DFT results

Calculations on hexagonal TaB₂(10-12)/cubic CdF₂(110), lattice match 2 with r²SCAN+rVV10 yield a shortest distance across of 2.02 Å and an interface dipole of 0.434 eV.

With r²SCAN+rVV10, we obtain for fluorite-type NiSi₂(111)/SiO₂(101) (I-42d) a shortest distance across of 1.63 Å and an interface dipole of -0.886 eV.